When the reaction O-H* + O-Hf(C5H5)(NMe2)2* → (O)2Hf(C5H5)(NMe2)* + HNMe2 (later ligand exchange; following O-H* + HfCp(NMe2)3 → O-Hf(C5H5)(NMe2)2* + HNMe2; the grafted Hf is bonded to two O and one OH of the surface) on hydroxylated m-HfO2(001) (7.6 bridging OH nm⁻²) (surface cell area 1.06 nm²) is calculated with ωB97M-V//r2SCAN+rVV10 (remark: not checked against measurements), the energy of reaction to the separated products is 0.40 eV, the reaction energy including product desorption, at the best site found is 0.23 eV, the energy change of reaction up to the adsorbed products is -1.08 eV and the desorption energy of the gas-phase product is 1.47 eV.
We ran HSE06 on Sc_Si in quartz (silicon(IV) oxide) (space group P3221) (charge +1, spin 1, about C1 symmetry, nucleus: Si with 4 O at 1.59 to 1.67 Å, 3.96 Å from the atom with the most spin) (remark: a lower, rearranged state exists) and found that its spin density integrated over the atom's Voronoi cell is -0.010 electrons, its PAW-sphere s spin population of the atom is -0.004 electrons, its integrated p spin density inside the atomic PAW sphere is -0.010 electrons and its atomic d spin population ρd (PAW sphere) is 0.001 electrons.
We ran RPBE on H interstitial at the coincidence-site-lattice interface between RuAl(110) and Ta-terminated TaN(0001) with the WC structure (one impurity atom per 1.51 nm², near-coincidence match of 6:10 surface cells, in-plane rotation 24.7°, misfit accommodated by straining TaN 1.6% and -0.5%) (remark: the same calculation in r2SCAN missed its lab check; an idealized interface, with no sites tried inside the TaN; the conductor would break within itself first) and found that its Rice-Wang change in work of separation per solute atom, solute on the RuAl fracture surface (negative if embrittling) is -0.65 eV.
We ran ωB97M-V//ωB97X-D3(BJ) on the removal of one sulfur atom from an isolated SbS2 molecule to leave SbS (remark: not checked against measurements) and found that its ΔE_diss(0 K) is 2.34 eV.
When the aqueous cleavage of the Si-O bond of Si(OPO(OH)2)(OSiH3)2-OSiH3 (a cluster model of SiO2) by HF2⁻ (3 extra explicit H2O, [etchant] = 1 M, associative pathway) is calculated with ωB97M-V/SMD//B3LYP-D4 (remark: this method missed its lab check), the ΔEel(separated reactants → reactant complex) is -82.9 kJ/mol, the electronic energy change from the isolated reactants to the first TS (silicon–fluorine bond formation and hydrogen transfer) is -62.8 kJ/mol, the electronic energy of the first intermediate (adduct) relative to the separated reactants is -88.1 kJ/mol, the Eel(TS2, 2 H transfers) − Eel(separated reactants) is -66.3 kJ/mol, the ΔE_elec of INT2 (adduct) vs. separated reactants is -71.4 kJ/mol and the ΔE(TS3, Si–O cleavage) relative to isolated reactants is -71.4 kJ/mol.
We ran B2GP-PLYP-D3(BJ)//ωB97X-D3(BJ) on the gas-phase dissociative ionization e⁻ + As(OEt)3 → As(OEt)2 + OEt⁺ (rearranged) + 2 e⁻ (remark: not checked against measurements) and found that its thermodynamic threshold (T = 0 K) is 9.61 eV.
When the gas-phase dissociative ionization e⁻ + NiMe → Ni + CH3⁺ + 2 e⁻ is calculated with r2SCAN-D4//ωB97X-D3(BJ) (remark: not checked against measurements; the double hybrid and the other functionals disagree; an electronic state is unsure), the thermodynamic threshold (T = 0 K) is 12.56 eV.
When C at the Σ7 (111) twist grain boundary in fcc Cu (one solute atom per 1.16 nm²) is calculated with r2SCAN (remark: only its sign was checked against measurements), the solute-induced change in the work of separation per solute atom in the Rice-Wang model, lowest-energy site on either fracture surface (negative = embrittling) is 0.26 eV and the change in work of separation per unit area (solute at its most stable site on either fracture surface) is 0.04 J m⁻².
When the gas-phase dissociation HfCp2H2 → HfCp2H + H is calculated with B2GP-PLYP-D3(BJ)//ωB97X-D3(BJ) (remark: not checked against measurements), the ΔE_diss(0 K) is 3.10 eV.
When the reaction Ru(PhEt)(chd)* → Ru(cyclo[C(CHCH3)CHCHCHCHCH])(chd)* + H* on Ru(0001) precovered with 5.0 O per nm² (1.59 nm² cell, PhEt: ethylbenzene, chd: 1,3-cyclohexadiene) is calculated with r2SCAN+rVV10//rev-vdW-DF2 (remark: the same calculation in rev-vdW-DF2 missed its lab check on clean surfaces' barriers), the reaction barrier measured from the adsorbed reactant is 0.43 eV and the transition-state energy relative to that on the clean surface, both referenced to the gas phase is 0.32 eV.
When WO(OH)Cl2 on W(110) is calculated with rev-vdW-DF2 (remark: some starts fell apart, so it may be short-lived), the adsorbate net charge from Bader charge analysis is -1.13 e, the ΔΦ upon adsorption (1 adsorbate per 1.14 nm²) is 0.00 eV and the top harmonic vibrational frequency of the adsorbed species is 3670 cm^-1.
We ran PBEsol ΔSCF on r2SCAN+rVV10 geometries on a C atom (bonded to O, and to Ir of the surface) of intact adsorbed CO on adsorbate-free Ir(111) (at a coverage of 0.98/nm²) and found that its C 1s binding energy (referenced to the Fermi level, calibrated to one measured line) is 286.13 eV.
When P42/nmc tetragonal HfO2, Ca on 3.12% of cation sites, compensating O vacancies on 1.56% of O sites (epitaxially strained to the (001) plane of the polar phase at -2% biaxial strain, in its own lowest-energy orientation, single Hf31CaO63 SQS) is calculated with r2SCAN+rVV10 (remark: this method missed its lab check), the mean static dielectric constant at fixed strain is 47.0, the out-of-plane static permittivity at fixed strain, fourfold axis in plane is 68.4, the minimum principal static dielectric constant (clamped, constant strain) is 18.4, the ε2^S (static, ε1^S ≤ ε2^S ≤ ε3^S, principal values) is 53.4 and the maximum principal value of the clamped static dielectric tensor (constant strain) is 69.3.
We ran r2SCAN on B1-phase AlN with Zn occupying 16.7% and Ta occupying 8.33% of cation sites (zero stress, one Al36Zn8Ta4N48 special quasirandom structure (SQS)) (remark: the same calculation in r2SCAN+rVV10 missed its lab check) and found that its energy difference from the wurtzite phase, E − E_wurtzite is 374.8 meV per formula unit.
When the reaction Si-H* + butanal → Si-(butanal·H)* on H/Si(100)-(2×1) at one H per dimer atom (1.18 nm² surface unit cell) is calculated with ωB97M-V//r2SCAN+rVV10 (remark: r2SCAN+rVV10 missed its lab check on barriers), the ΔE‡ (from the adsorbed state) is 1.31 eV and the ETS − E(separated reactants) is 0.87 eV.
When a (0001)-cut slab of B4 (wurtzite, P63mc) AlN with 4 cationic layers and vacuum on both sides (2×2 in-plane cell, positive termination decorated with F⁻ and negative termination with H⁺, 3 of each per 33 Å²) is calculated with LDA on r2SCAN+rVV10 geometries (remark: not checked against measurements), the surface energy (mean of both faces, relative to the crystal and free HF at 0 K) is -0.10 J m⁻² and the energy with respect to bulk wurtzite (P63mc) and gas-phase HF at 0 K is -26.9 meV per cation.
When tetragonal (P42/nmc) Hf0.5Zr0.5O2 with Sc on 6.25% of the cation sites and compensating vacancies on 1.56% of the O sites (clamped to the polar phase's (001) plane at -1% biaxial strain, in its own lowest orientation, one quasi-random Hf15Zr15Sc2O63 cell) is calculated with r2SCAN (remark: not checked against measurements), the smallest of the three pseudocubic lattice parameters is 5.000 Å, the bpc (apc ≤ bpc ≤ cpc) is 5.094 Å and the longest pseudocubic lattice parameter is 5.204 Å.
We ran harmonic transition-state theory on optB88-vdW//rev-vdW-DF2 on the reaction HfCl* → Hf* + Cl* on Si-terminated HfSi(210) (axes b < c < a) (remark: the same calculation in rev-vdW-DF2 missed its lab check on barriers) and found that its log10 k_fwd (s⁻¹) at 200 °C is 0.4, its log10 k_fwd (s⁻¹) at 300 °C is 2.5, its log10 k_fwd (s⁻¹) at 400 °C is 4.0 and its common logarithm of the rate constant of the back reaction in s⁻¹ per site, at 300 °C and unit coverages is 10.4.
When an O atom (bonded to 1 In and 2 Zn; 3.73 Å from the defect) at interstitial H (charge -1; as a hydroxyl; nearest metals Zn at 2.4 Å, Zn at 2.5 Å, In at 2.6 Å, In at 2.6 Å and In at 2.8 Å) in amorphous In-Zn oxide (In:Zn = 1:2) is calculated with HSE06 on r2SCAN geometries (remark: such values missed their lab check; a learned potential made the glass; it may ionize in a larger cell; metals trap two of the electrons, and in HSE06 such forms are almost never as stable as charge +1; includes a lasting rearrangement of the glass), the C_Q (e²qQ/h) of ¹⁷O is 4.03 MHz.
When an isolated neutral N–Sn atom pair (lowest state found, impact parameter b = 0, vs. Ecm) is calculated with scalar-relativistic Hartree-Fock (remark: not checked against measurements), the apsis of the collision at 1000 eV is 0.4493 Å and the apsis of the collision at 3000 eV is 0.2875 Å.
When Ga0.75Sc0.25N (wurtzite), O content 6.25% of anion sites, compensating cation vacancies 2.08% of cation sites (zero stress, one Ga35Sc12N45O3 special quasirandom structure (SQS)) is calculated with r2SCAN (remark: the same calculation in r2SCAN+rVV10 missed its lab check), the εxx^∞ (x ⊥ c) is 5.51 and the ε∞,∥ is 5.64.
When the aqueous equilibrium [In(H2O)6]³⁺ + C6H4NO2⁻ ⇌ [In(C6H4NO2)(H2O)4]²⁺ + 2 H2O (ligand, in any protonation state: picolinate) is calculated with r2SCAN-D4/SMD//B3LYP-D4 with no outer waters (remark: the same calculation in ωB97M-V/SMD missed its lab check; the method's mean absolute error on like measurements is 8.8 log units), the log K for binding at 25 °C is 17.3.
When an O atom (bonded to H and C, and to Al of the surface) of intact adsorbed MeOH on bare Al(111) (coverage 0.91 per nm²) is calculated with r2SCAN+rVV10, the O-H bond distance is 0.97 Å, the O-C bond distance is 1.45 Å, the O–Al(surf) bond length is 2.05 Å and the perpendicular height above the outermost heavy atom of the adsorbate-free substrate is 2.3 Å.
We ran PBE0-D3(BJ)//ωB97X-D3(BJ) on the product complex of the gas-phase ligand exchange Cu(dmap)2 + AlH3 → CuH(dmap) + AlH2(dmap) (doublet; dmap: 1-dimethylamino-2-propoxide) (remark: not checked against measurements) and found that its enthalpy at 298 K with respect to the infinitely separated reactants is -276.7 kJ/mol.